BaSrMgZnN in Pmmm (periodic 1/1 multilayer) was studied in r2SCAN meta-GGA, where its mean Sr–neighbor distance (2 nearest neighbors) equals 2.704 angstrom.